DFT results

[DFT (LDA)] Zr₃O [R32, no. 155]: computed electronic band gap = 0.0 eV
[revPBE] rock-salt ZnS [Fm-3m]: relative total energy (P3m1 phase taken as zero) = 238.8 meV atom⁻¹
[DFT-PBEsol] rock-salt NaI, (110) biaxial strain, ε = +0.8%: static ε_r = 7; vs experiment: unstrained NaI (NaCl structure, Fm-3m): static permittivity 7.28 (288 K, at 1 MHz)
[DFT-PBE] Al₂Co [I4/mmm, no. 139]: Drude plasma frequency for light polarized along c = 2.821 eV, product of resistivity and electron mean free path, averaged over directions = 14.99 10⁻¹⁶ Ω m², basal-plane resistivity scaling figure of merit (ρ_0λ) = 13.07 10⁻¹⁶ Ω m², c-axis resistivity scaling figure of merit (ρ_0λ) = 21.22 10⁻¹⁶ Ω m², VRH Poisson's ratio = 0.303